Y2ScAlN4 (R3m, No. 160), 30% unlike-species pairs, R3m ordering | DFT-PBE (remark: doubtful: it includes the strain energy of another functional's geometry) | energy per atom referenced to the R3m-ordered phase with 20% unlike pairs: -3.489 meV per atom